Simulation summary

* a free-standing (101) film of 5 cation layers cut from tetragonal (P42/nmc) HfO2, indexed on a 3.6 × 3.6 × 5.2 Å cell, at +3% biaxial strain, bare, held to its symmetry: r2SCAN+rVV10 (remark: not checked against measurements; keeps its phase only while its symmetry is held; the k-mesh can miss a band edge) ionization energy averaged over both surfaces 6.92 eV, electron affinity χ (two-surface average) 2.27 eV, theoretical energy band gap (counting any surface states) 4.65 eV
* t-Hf0.5Zr0.5O2 (110) slab in vacuum (P42/nmc, 6 cation layers), indexing basis (a, b, c) = (3.6, 3.6, 5.2) Å, interleaved Hf and Zr planes, ε∥ = -3% (biaxial), both faces bare: one-shot HSE06 on r2SCAN+rVV10 orbitals and geometries (remark: this method missed its lab check; it may have no barrier to the lower form; only metastable; the k-mesh can miss a band edge) ionisation potential from the bulk valence band maximum averaged over the two faces 9.00 eV
* t-ZrO2 (001) slab in vacuum (P42/nmc, 2 cation layers), lattice allowed to relax in the film plane, areas evaluated as cut, nothing adsorbed, axes of the 3.6 × 3.6 × 5.2 Å cell: HSE06 on r2SCAN+rVV10 geometries (remark: not checked against measurements; the k-mesh can miss a band edge) ionization energy averaged over both surfaces 9.37 eV, electron affinity χ (two-surface average) 3.15 eV, theoretical energy band gap (counting any surface states) 6.22 eV
* a free-standing (001) film of 7 cation layers cut from rutile (P42/mnm) TiO2, bare: r2SCAN+rVV10 (remark: the same calculation in HSE06 missed its lab check; the k-mesh can miss a band edge) ionisation potential from the bulk valence band maximum averaged over the two faces 5.72 eV